{"formula": "monoclinic GaSbO4", "sg": "C2/m", "xc": "GW (G0W0 from r2SCAN)", "calculated direct band gap [eV]": 3.929}
{"formula": "monoclinic Au5In", "sg": "P2/m", "xc": "PET-OMat-S (machine-learned potential)", "remark": "doubtful", "compression modulus [GPa]": 115}
{"formula": "orthorhombic SnMgSe2", "sg": "Pmc21", "case": "on the lattice of PbMgSe2", "xc": "OFR2", "calculated direct band gap [eV]": 1.706}
{"formula": "tetragonal LaAu4Pb3", "sg": "P4/mmm", "xc": "r2SCAN", "compression modulus [GPa]": 63}